Compound & System & Method & Remark & Result \\
\hline
In2O3 (Ia-3) with Cl on 1.04% of the O sites (4.8×10²⁰ cm⁻³) & periodic array of neutral dopants, at the undoped r2SCAN lattice, no spin-orbit coupling & DFT (r2SCAN) & not checked against measurements & doping-induced shift of the lowest sublevel of the split valence band edge -0.139 eV; spectral weight of the lowest sublevel of the split valence band edge 10 %; valence band edge shift due to doping (second split component from the bottom) -0.004 eV; spectral weight carried by the second-lowest component of the split valence band maximum 88 % \\
GaN (P63mc) with As on 6.25% of the N sites (2.7×10²¹ cm⁻³) & periodic array of neutral dopants, at the undoped r2SCAN lattice, no spin-orbit coupling & HSE06 on r2SCAN geometries & not checked against measurements; the valence band edge is ill-defined & doping-induced shift of the lowest sublevel of the split valence band edge -0.242 eV; spectral weight of the lowest sublevel of the split valence band edge 62 %; valence band edge shift due to doping (second split component from the bottom) 1.307 eV; spectral weight carried by the second-lowest component of the split valence band maximum 28 % \\
diamond:Bi (Fd-3m host, 1.56% Bi occupancy of the C sites, 2.8×10²¹ dopants per cm³) & periodic dopants in charge state q = 0, undoped lattice parameters from r2SCAN, w/o SOC & HSE06 on r2SCAN geometries & not checked against measurements & doping-induced shift of the lowest sublevel of the split valence band edge -1.344 eV; spectral weight of the lowest sublevel of the split valence band edge 19 %; valence band edge shift due to doping (second split component from the bottom) 0.301 eV; spectral weight carried by the second-lowest component of the split valence band maximum 75 % \\
crystalline InGaZnO4 (R3m) at a substitutional I doping level of 3.1×10²¹/cm³ (O-site fraction 6.25%) & separate Ga and Zn layers, neutral dopants (periodic supercell), site neighbored by 1 Ga and 3 Zn, pristine r2SCAN lattice, spin-orbit coupling excluded & LAK on r2SCAN geometries & not checked against measurements; the structure may be peculiar to so small a cell; its carriers are neither clearly free nor bound; the valence band edge is ill-defined & doping-induced shift of the lowest sublevel of the split valence band edge -0.556 eV; spectral weight of the lowest sublevel of the split valence band edge 21 %; valence band edge shift due to doping (second split component from the bottom) 0.066 eV; spectral weight carried by the second-lowest component of the split valence band maximum 35 % \\
crystalline BP (F-43m) containing 6.25 O_P impurities per hundred P sites (2.7×10²¹ cm⁻³) & periodic doping, neutral charge state, lattice vectors held at pristine r2SCAN values, 3m symmetry at the dopant, SOC off & DFT (r2SCAN) & not checked against measurements & doping-induced shift of the lowest level of the split valence band edge (majority spin) -0.408 eV; majority-spin VB edge spectral weight in the lowest split component 13 %; energy of the second-lowest majority-spin VBM-derived level relative to the undoped VBM -0.251 eV; host VBM character of the second-lowest VBM-derived majority-spin level 58 %; majority-spin shift on doping of the third-lowest sublevel of the split valence band edge 0.361 eV; spectral weight of the third-lowest level into which the valence band edge splits, majority spin 15 % \\